Simulation summary

With r²SCAN+rVV10, we obtain for Ba<sub>2</sub>MgCl<sub>6</sub> (space group P2<sub>1</sub>/c, No. 14) a minimum Mg–Cl interatomic distance of 2.46 angstrom and a minimum Ba–Cl interatomic distance of 3.09 angstrom.
Calculations on Ca<sub>3</sub>Sn<sub>2</sub>Si<sub>4</sub>O<sub>14</sub> (space group C2/c, No. 15) with r²SCAN yield an E above hull of 75 meV/atom, an E<sub>coh</sub> of 5.92 eV atom⁻¹, a ρ of 3.85 g/cc and a ΔE<sub>f</sub> with SOC of -2.821 eV atom⁻¹.
With r²SCAN, we obtain for Pd4Se (space group P-421c) a Pd 4d partial density of states at the Fermi level per eV per Pd atom of 0.40 and a Se 4p partial density of states at the Fermi level per eV per Se atom of 0.36.
Calculations on Y<sub>2</sub>FeRhAl<sub>4</sub> (space group Amm2, No. 38) with r²SCAN yield an electron occupation of the 4d subshell per yttrium atom of 2.1, a DOS-weighted average of E − E<sub>F</sub> over occupied Y 4d states of -2.26 eV, an electron occupation of the 3d subshell per iron atom of 6.8, a DOS-weighted average of E − E<sub>F</sub> over occupied Fe 3d states of -2.30 eV, an electron occupation of the 4d subshell per rhodium atom of 8.5 and a DOS-weighted average of E − E<sub>F</sub> over occupied Rh 4d states of -2.90 eV.
Calculations on YVSn (space group P4/nmm, No. 129) with r²SCAN yield a fractional change in magnetic moment per fractional change in volume of 1.14 and a bulk modulus of elasticity of 73.9 GPa.
Calculations on Pd2RhS4 (space group Imma) with r²SCAN yield a V<sub>zz</sub>(Rh) of -4.33 ×10²¹ V/m² and a Rh-site field-gradient asymmetry parameter of 0.18.
With r²SCAN+rVV10, we obtain for C<sub>12</sub>H<sub>8</sub>S<sub>4</sub> (space group P-1, No. 2) an average Bader charge of C of -0.06 e, an average Bader charge of H of 0.07 e and an average Bader charge of S of 0.04 e.
With r²SCAN, we obtain for Sc<sub>5</sub>NiAu<sub>4</sub> (space group P4/mmm, No. 123) a lightness (L*) of 64, a CIE a* of 11, a CIELAB b* of 4 and a C* (CIELAB color) of 12.
Calculations on CdIn<sub>2</sub>SnBr<sub>6</sub> (space group P4mm, No. 99) with r²SCAN+rVV10 yield an energy spacing of the two uppermost valence bands of 1.49 eV.
Calculations on Mn<sub>2</sub>AlCr<sub>3</sub>S<sub>8</sub> (space group R-3m, No. 166) with HSE06 yield a computed E<sub>g</sub> of 2.3 eV.
With r²SCAN, we obtain for YCoNiGe<sub>2</sub> (space group I-4m2, No. 119) an imaginary part of the interband dielectric function at 3 eV of 11 and an imaginary part of the interband dielectric function at 5 eV of 8.9.
With r²SCAN+rVV10, we obtain for AgAuSe (space group Cc) a m*<sub>h</sub>,b of 0.67 m_0, a hole effective mass at 15° from [101] of 1.1 m_0 and a valence-band hole effective mass at an angle of 21° to c of 1.4 m_0.